harmonic transition-state theory on r2SCAN+rVV10//rev-vdW-DF2 gives the reaction CHCHCHCHC* → CHCHCHC* + CH* on N/Ti-terminated TiN(100) (remark: the same calculation in rev-vdW-DF2 missed its lab check on barriers) a log10 of the forward rate constant in s⁻¹ at 200 °C of 0.6, a log10 of the forward rate constant in s⁻¹ at 300 °C of 2.7, a log10 of the forward rate constant in s⁻¹ at 400 °C of 4.2 and a log10 of the backward rate constant in site⁻¹ s⁻¹ at 300 °C and unit coverages of 9.3.